First-principles data

Task: estimate the rev-vdW-DF2 result for atomic N adsorbed on Al-terminated Al3Ti(110) precovered with 10.7 N per nm² (1.4 nm² cell) (remark: the surface itself rearranges).
Answer: minimum bond length from adsorbed-species nitrogen to surface aluminum 1.93 Å and minimum bond length from adsorbed-species nitrogen to surface titanium 1.95 Å

Task: estimate the rev-vdW-DF2 result for Mo(NH$_{3}$)P(PF$_{3}$)$_{3}$ bound to the (001) face of β-Mo$_{2}$N terminated by both molybdenum and nitrogen (remark: some starts fell apart, so it may be short-lived).
Answer: net atoms-in-molecules (AIM) charge of the adsorbate -1.01 e, ΔΦ (after minus before adsorption) at one adsorbate per 1.62 nm² 0.34 eV and top harmonic vibrational frequency of the adsorbed species 3396 cm^-1

Task: estimate the HSE06 ΔSCF on r²SCAN geometries result for the ($\mathrm{H_{i}}$ + $\mathrm{N_{Se}}$) complex in zinc-blende ZnSe (F-43m) (charge 0, atom: N with 1 H at 1.03 Å and 3 Zn at 1.98 to 1.99 Å, part of the defect) (remark: such values missed their lab check).
Answer: N 1s XPS chemical shift vs. N on the Se site (q = -1) 1.15 eV

Q: What does DFT-r2SCAN give for a Zn atom (bonded to 3 O and 1 H; to 4 O without the defect; 1.84 Å from the defect) at an O vacancy holding one H (charge -1; as H on metal; the missing O was bonded to 2 Ga and 2 Zn; nearest metals Ga at 1.7 Å, Zn at 2.1 Å, Ga at 2.3 Å, Zn at 2.4 Å and Zn at 2.8 Å) in amorphous Ga-Zn-O with Ga:Zn = 1:1 (remark: such values missed their lab check; a learned potential made the glass; it may ionize in a larger cell; metals trap two of the electrons)?
A: The C_Q (e²qQ/h) of ⁶⁷Zn is 27.3 MHz and the EFG asymmetry parameter η is 0.53.

Task: estimate the r²SCAN+rVV10 result for the etch step Br2(g) → Br (on 1 Ge) + Br (on 1 O) (Br2 breaking its Br-Br bond) on adsorbate-free rutile GeO$_{2}$(110) (cell area 1.07 nm²) (remark: may be too low, as electrons may enter the slab's coarsely sampled conduction band; sensitive to the slab's thickness).
Answer: Δμ$_{z}$ per cell (TS − initial surface, z pointing out of the surface) 0.12 e Å

Q: What does PBEsol on HSE06 geometries give for Al on Si's site next to N on O's site in HfSiO4 (I41/amd) (charge +1, spin 1/2, about C1 symmetry, nucleus: Si with 4 O at 1.60 to 1.75 Å, 2.55 Å from the atom with the most spin) (remark: this charge is never the stable one; the isotropic part lacks core polarization)?
A: The ²⁹Si Fermi contact term is -25.5 MHz and the axial spin-dipolar term b of the ²⁹Si A-tensor (A∥ = a$_{iso}$ + 2b) is -3.30 MHz.

Task: estimate the DFT-PBEsol result for a Mg adatom on Ru(0001) (adsorbed without reacting with the surface) (remark: the same calculation in r2SCAN+rVV10 missed its lab check).
Answer: binding energy relative to the free atom (positive = bound) 2.60 eV

Q: What does DFT-PBEsol give for the ($\mathrm{Mg_{B}}$ + $\mathrm{C_{B}}$) complex in h-BN (charge state +1, C1 symmetry, experimental lattice parameters)?
A: The length of the shortest C–N bond at the defect center is 1.310 Å.

Q: What does DLPNO-CCSD(T)/CBS//B3LYP-D4 plus ωB97M-V/SMD solvation give for the aqueous cleavage of the Si-C bond of SiF3-CH=CH2 (a cluster model of a low-k film, as made or after a plasma) by HF (1 M etchant, 3 more waters treated explicitly, associative channel) (remark: this method missed its lab check)?
A: The activation free energy at 25 °C (largest rise from the reactants or any earlier minimum) is 119.2 kJ mol⁻¹ and the log10 of the reaction rate per bond in 1/s from the Eyring equation at 25 °C with 1 M etchant is -8.1.

Task: estimate the DFT-PBEsol result for a 2-atom Zn cluster on α-cristobalite SiO2(101) with 4.9 single silanols per nm² (unreacted with the surface) (remark: the same calculation in r2SCAN+rVV10 missed its lab check; the heaped form may be barely stable, or a saddle).
Answer: E(heaped or upright) − E(flat-lying) 0.10 eV

Task: estimate the DFT-r2SCAN result for an O atom (bonded to 3 Ga and 1 Zn; 3.02 Å from the defect) at interstitial H (charge -1; as H on metal; nearest metals Ga at 1.6 Å, Zn at 2.1 Å, In at 2.8 Å, Zn at 3.0 Å and Zn at 3.2 Å) in amorphous InGaZnO_x (In/Ga/Zn molar ratio 1/2/1) (remark: not checked against measurements; a learned potential made the glass; usually not the lowest form at this charge; without the cell's charged background, about 0.2 eV higher per unit of positive charge; with the core hole its sign may differ).
Answer: O 1s binding energy shift in the initial-state approximation, relative to the O mean in the pristine film 0.18 eV and defect-induced initial-state shift in the O 1s binding energy of the same atom -0.40 eV

Q: What does DFT-PBEsol give for diffusion of the pair of substitutional C and a vacancy on Si sites along the (103)[010] symmetric tilt grain boundary in C11b WSi2 (remark: not checked against measurements)?
A: The defect segregation energy with respect to bulk WSi$_{2}$ (negative = bound) is -2.34 eV.

Task: estimate the binary-encounter-Bethe (BEB) theory on G0W0 levels//ωB97X-D3(BJ) result for gaseous Mn(O2CH)2 (name: bis(formato)manganese) (remark: not checked against measurements).
Answer: total ionisation cross section σ$_{ion}$ for 12 eV electrons 0.0921 Å², total ionisation cross section σ$_{ion}$ for 15 eV electrons 1.08 Å², total ionisation cross section σ$_{ion}$ for 20 eV electrons 3.38 Å², total ionisation cross section σ$_{ion}$ for 30 eV electrons 7.37 Å², total ionisation cross section σ$_{ion}$ for 50 eV electrons 11.4 Å² and total ionisation cross section σ$_{ion}$ for 70 eV electrons 12.8 Å²

Q: What does DFT-PBEsol give for the band of the wag of GeH2 bonded to Ge (mixed with the wag of H bonded to Ge and Si; the higher in wavenumber of 2 such; one mode per cell) at the reacting site after the step Ge2H6(g) → Ge2H5* + H* (at the two atoms of one dimer (bare Ge and bare Ge)) on bare Si(001)-2×1 (2.4 nm² surface cell) (remark: not checked against measurements; the product may have lower forms)?
A: The I$_{IR}$ per cell (E ⊥ surface) is 18 km/mol.

Task: estimate the DFT-HSE06 result for a $\mathrm{Co_{Ge}}$ center in diamond-cubic Ge (at the measured lattice, charge -1, spin 1, about C3v symmetry, nucleus: Ge with 4 Ge at 2.45 to 2.46 Å, 6.14 Å from the atom with the most spin, mean of 3 alike) (remark: sensitive to the k-mesh; the isotropic part lacks core polarization).
Answer: isotropic ⁷³Ge hyperfine constant -2.87 MHz and anisotropic ⁷³Ge hyperfine coupling constant b (A∥ = a + 2b) 0.20 MHz

Task: estimate the optB86b-vdW on r²SCAN geometries result for Os diffusion via vacancies in trigonal Ta$_{2}$C (P-3m1) (occupying the Ta lattice site, associated with a missing Ta atom) (remark: the same calculation in r2SCAN missed its lab check).
Answer: diffusion activation energy at constant vacancy concentration 2.77 eV

Task: estimate the binary-encounter-Bethe (BEB) theory on G0W0 levels//ωB97X-D3(BJ) result for gaseous V(NtBu)Cl3 (name: (tert-butylimido)trichlorovanadium) (remark: not checked against measurements).
Answer: total ionisation cross section σ$_{ion}$ for 100 eV electrons 26.0 Å², total ionisation cross section σ$_{ion}$ for 200 eV electrons 20.6 Å², total ionisation cross section σ$_{ion}$ for 500 eV electrons 12.1 Å² and total ionisation cross section σ$_{ion}$ for 1000 eV electrons 7.30 Å²

Q: What does DFT-r2SCAN give for an O atom (bonded to 4 Zn; 3.36 Å from the defect) at interstitial H (charge -1; as a hydroxyl; nearest metals Zn at 2.2 Å, Zn at 2.4 Å, Zn at 2.4 Å, Zn at 2.4 Å and Zn at 2.7 Å) in amorphous Ga-Zn-O with Ga:Zn = 1:2 (remark: such values missed their lab check; a learned potential made the glass; metals trap two of the electrons, and in HSE06 such forms are almost never as stable as charge +1; includes a lasting rearrangement of the glass)?
A: The ¹⁷O NMR quadrupolar coupling parameter C_Q is -1.89 MHz and the EFG asymmetry parameter η is 0.49.

Task: estimate the rev-vdW-DF2 on r²SCAN+rVV10 geometries result for the reaction Si-N + HBr → Si-Br + H-N of one molecule with one Si-N bond in glassy Si$_{4}$O$_{5}$N$_{2}$ (one representative bond, length 1.73 Å, reacting Si center with 3 O and 1 N neighbors, departing N with 3 Si at 111° and 117° relative to the bond) (remark: not checked against measurements; a learned potential made the glass).
Answer: relative energy ΔE of the reactant complex (free gas + empty glass = 0) -0.39 eV

Q: What does rev-vdW-DF2 give for an ordered monolayer of the phosphonic acid C11H26NO3P (R-PO(OH)2 → RPO3H* + ½ H2, R = 11-aminoundecyl) on unmodified nickel (111) (molecular coverage 3.21 nm⁻², 1 per periodic cell) (remark: this kind of calculation missed its lab check; such changes were mostly too negative)?
A: The ΔWF upon coating is -1.51 eV.

Task: estimate the DFT-PBEsol result for monoclinic (P21/c) ZrO2 with Sr on 6.25% of the cation sites and Mo on 6.25% of the cation sites (stress-free, one quasi-random Zr28Sr2Mo2O64 cell) (remark: not checked against measurements).
Answer: energy difference from the polar Pca2_1 phase, E − E(Pca2_1) -31.1 meV per formula unit

Q: What does DFT-HSE06 give for a near-interface V_O at Si(001)/SiO$_{2}$, interface model 3 (distance to interface 1 = 0.4 Å, in a-SiO$_{2}$, Si coordination number 2) (remark: one site in one model)?
A: The net spin magnetic moment in charge state +1 is 1 μ_B, the shortest distance between Si atoms on opposite sides of the vacancy, charge state +1 is 4.63 Å and the maximum Hirshfeld spin moment on a single atom (Si), charge state +1 is 0.56 μ_B.

Q: What does PBEsol ΔSCF on r²SCAN geometries give for the ($\mathrm{W_{Hf}}$ + $\mathrm{Mg_{Hf}}$) complex in HfZrO$_{4}$ (Pc) (polar orthorhombic phase, Hf and Zr in alternate (001) planes, charge 0, atom: O with 1 W at 1.79 Å, 1 Zr at 2.33 Å and 1 Mg at 2.44 Å, 1.8 Å from the defect) (remark: such values missed their lab check)?
A: The O 1s BE shift referenced to the same crystallographic site in the pristine host is 0.88 eV and the ΔE$_{B}$(O 1s) relative to the perfect-crystal O site average is 0.65 eV.

Task: estimate the PBEsol ΔSCF on r²SCAN+rVV10 geometries result for a surface N atom (bonded to 2 Si, and to Ti of the adsorbate; 0.3 Å below the adsorbate-free surface's top heavy atom; N-Si 1.68 to 1.72 Å, N-adsorbate Ti 2.34 Å) beside reacted Ti(NMe2)4 (split into C6H18N3Ti (on N and Si) and C2H6N (on Si)) on beta-Si$_{3}$N$_{4}$ (0001) (clean surface) (adsorption density 0.67 nm⁻²) (remark: its lab check passed, but had no case like this; the surface is metastable, as it has a lower form; other products may be lower).
Answer: E$_{B}$(N 1s) (adsorbate-free surface E$_{vac}$ = 0, calibrated to one experimental line) 401.95 eV and XPS chemical shift of N 1s from the substrate component -0.86 eV

Q: What does harmonic transition-state theory on optB88-vdW//rev-vdW-DF2 give for the reaction AlH3(N(CH3)3)* → AlH3* + N(CH3)3* on Al/Ir-terminated IrAl(110) precovered with 15.6 Ir per nm² (supercell area of 1.02 nm²) (remark: the same calculation in rev-vdW-DF2 missed its lab check on clean surfaces' barriers; a bond is so stretched that an adsorbate may be little more than its pieces; an adsorbed state may be short-lived; it may split as it lands; no saddle, and the path may rise further; may be too fast, as any rise to the separated fragments isn't counted)?
A: The log10 k$_{fwd}$ (s⁻¹) at 200 °C is -5.2, the log10 k$_{fwd}$ (s⁻¹) at 300 °C is -1.9 and the log10 k$_{fwd}$ (s⁻¹) at 400 °C is 0.4.

Task: estimate the DFT-r2SCAN result for Hf dissolved interstitially in amorphous silicon nitride SiN:H with 20% H (defect charge 0, energetically preferred site of each cell, arithmetic mean over cells) (remark: not checked against measurements; the glass is a bond-switching model; the glass settled further in some cells).
Answer: E$_{sol}$ (ref. bulk Hf) -0.91 eV and solution energy relative to a free Hf atom -7.27 eV

Task: estimate the DD-r²SCAN result for the ($\mathrm{V_{Te}}$ + $\mathrm{V_{Cd}}$) complex in cubic CdTe (ground-state structure at each charge state q) (remark: not checked against measurements).
Answer: relaxation volume in charge state 0 -3.3 Å^3, dE_f/dε for biaxial strain in the (001) plane, tension positive, q = 0 6 meV/%, lowest slope of formation energy vs. tensile strain among defect orientations, uniaxial stress along [110], charge 0 -2 meV/% and strain sensitivity of the defect formation energy under [110] uniaxial tensile stress, signed maximum over orientations (q = 0) 7 meV/%

Q: What does DFT-r2SCAN give for a Ga atom (bonded to 4 O; 3.23 Å from the defect) at an O vacancy holding one H (charge -1; as H on metal; the missing O was bonded to 2 In, 1 Ga and 1 Zn; nearest metals In at 1.7 Å, Ga at 2.0 Å, In at 2.4 Å, Zn at 2.7 Å and Zn at 3.4 Å) in a-InGaZnO$_{4}$ at a low density of 4.75 g/cm³ (remark: such values missed their lab check; a learned potential made the glass; it may ionize in a larger cell; metals trap two of the electrons, and in HSE06 such forms are almost never as stable as charge +1)?
A: The ⁷¹Ga quadrupolar coupling constant C_Q is -19.3 MHz and the EFG asymmetry parameter η is 0.55.

Task: estimate the DFT-HSE06 result for Cd on Al's site in wurtzite AlN (P63mc) (charge 0, spin 1/2, about C3v symmetry, nucleus: N with 3 Al at 1.83 to 1.87 Å and 1 Cd at 2.12 Å, 3.49 Å from the atom with the most spin, mean of 3 alike).
Answer: site-projected net spin of p character (PAW sphere) 0.042 electrons

Task: estimate the RPBE + harmonic transition-state theory on rescaled r²SCAN geometries and vibrations result for $\mathrm{S_{i}}$ diffusion in orthorhombic IrSi (Pnma) (via kick-out of Si by S, along [010], the slowest diffusion direction) (remark: not checked against measurements; one saddle of the network is mostly a move of host atoms, with an assumed prefactor; most of the impurity would be trapped at vacancies, so a measured diffusivity would be lower).
Answer: log10 diffusivity (m²/s, T = 100 °C) -28.5, log10 diffusivity (m²/s, T = 400 °C) -18.6, log10 diffusivity (m²/s, T = 800 °C) -14.0, effective activation energy of diffusivity, −k$_{B}$ d(ln D)/d(1/T), at 400 °C 1.65 eV and log10 of the diffusion pre-exponential factor D$_{0}$ (m²/s) at 400 °C -6.2

Q: What does harmonic transition-state theory on RPBE//rev-vdW-DF2 give for SiH$_{2}$I$_{2}$(ad) → SiHI$_{2}$(ad) + H(ad) on Co/Si-terminated CoSi(100) precovered with CH$_{2}$CHCH$_{2}$ at 3.4 × 10¹⁴ cm⁻² (supercell area of 1.17 nm²) (remark: the layer rearranges into a higher form than its reference, and a lower one may exist)?
A: The common logarithm of the rate constant of the back reaction in s⁻¹ per site, at 300 °C and unit coverages is 10.1 and the base-10 logarithm of the reaction probability per incident gas molecule at 300 °C, if not blocked by the layer is -10.7.

Q: What does r²SCAN+rVV10//rev-vdW-DF2 give for NO on Al-terminated NiAl(100) (remark: the same calculation in rev-vdW-DF2 missed its lab check)?
A: The ΔE$_{ads}$ (negative for stable adsorption) is -4.09 eV and the ΔE$_{f}$ (vs. NH$_{3}$(g), H$_{2}$O(g), H$_{2}$(g)) is 0.37 eV.